Calculated properties

Compound & Space group & Functional & Remark & Ba$_3$PbO$_5$–Sr$_3$PbO$_5$ mixing energy (P-43m endmembers as reference) [meV per atom] \\
\hline
tetragonal Ba1 O5 Pb1 Sr2 & P-42m & MACE-MPA-0 (machine-learned potential) & doubtful: the cell and its end members may not have kept one structure & 4.838 \\